First-principles data

bare Cu(111) vs. a-SiO2 (4.1 OH/nm²), initial uptake of (cyclopentadienyl)tris(dimethylamido)hafnium after the inhibitor 1-hexyne (100 Pa; a full layer wherever it stays), p_precursor = 10 Pa by transition-state theory on r²SCAN+rVV10 (no better than guessing on published processes) (remark: this method missed its lab check on sticking probabilities; first steps on ideal surfaces, not a film's selectivity; one patch of a glass that a learned potential made; the slab has a lower form; this approach missed its lab check on selectivity; uptake on Cu(111) is rough) -> log10 of the ratio of the uptake rate on Cu(111) to that on SiO2 at 250 °C -47.7, log10 of the ratio of the uptake rate on Cu(111) to that on SiO2 at 350 °C -41.0